* monoclinic Rb₃SmDy₂Se₆ [No. 12]: r²SCAN+rVV10 electron mass (along b) 0.46 m_e, electron mass (along a) 0.46 m_e, electron mass (normal to the ab plane) 0.69 m_e
* CuU2Si2O10(OH)2·6H2O [P-1]: HSE06 calculated least direct gap 4.14 eV, calculated band gap with spin-orbit coupling 4.09 eV
* monoclinic K₂C₄O₂S₂·2H₂O [No. 14]: r²SCAN+rVV10 energy above hull 180 meV/atom, cohesive energy 4.56 eV/atom, density 1.92 g/cm³
* tetragonal TiFeGe [No. 139]: r2SCAN site moments (Ti) -0.08 μB, site moments (Fe) 2.74 μB